1. CaSc3O5 [Cmcm]: PBE volumetric mass density 3.92 g cm⁻³, energy relative to competing phases 10 meV/atom, E<sub>coh</sub> per atom 6.60 eV per atom, N(E<sub>F</sub>) 0.26 per eV per atom
2. orthorhombic MoRhAs [Pnma, no. 62]: r2SCAN volumetric mass density 10.30 g cm⁻³, energy relative to competing phases 108 meV/atom, E<sub>coh</sub> per atom 4.92 eV per atom, N(E<sub>F</sub>) 0.40 per eV per atom
3. Bi2ScGaO6 [R3]: r2SCAN+rVV10 volumetric mass density 8.19 g cm⁻³, energy relative to competing phases 24 meV/atom, E<sub>coh</sub> per atom 5.08 eV per atom
4. CuCrSe2 [R3m]: r2SCAN volumetric mass density 5.95 g cm⁻³, energy relative to competing phases 37 meV/atom, E<sub>coh</sub> per atom 3.69 eV per atom
5. orthorhombic gallium(III) phosphate [Imma, no. 74]: PBE volumetric mass density 4.55 g cm⁻³, energy relative to competing phases 188 meV/atom, E<sub>coh</sub> per atom 5.02 eV per atom; vs experimental value: GaPO4 (trigonal, P3121): density 3.567 g/cm³
6. orthorhombic KSr<sub>2</sub>Nb<sub>3</sub>O<sub>10</sub> [Amm2, no. 38]: r2SCAN volumetric mass density 4.64 g cm⁻³, energy relative to competing phases 13 meV/atom, E<sub>coh</sub> per atom 6.32 eV per atom
7. paramontroseite vanadium(IV) oxide [Pnma, no. 62]: r2SCAN volumetric mass density 4.36 g cm⁻³, energy relative to competing phases 59 meV/atom, E<sub>coh</sub> per atom 6.02 eV per atom, N(E<sub>F</sub>) 0.41 per eV per atom; vs experimental value: density 4 g/cm³ (paramontroseite, orthorhombic); VO2 (P21/c): cohesive energy 5.96 eV per atom (heats of formation)
8. tetragonal Li<sub>2</sub>Ag<sub>7</sub>Al<sub>3</sub> [I4/mmm, no. 139]: r2SCAN volumetric mass density 7.39 g cm⁻³, energy relative to competing phases 13 meV/atom, E<sub>coh</sub> per atom 2.99 eV per atom, N(E<sub>F</sub>) 0.27 per eV per atom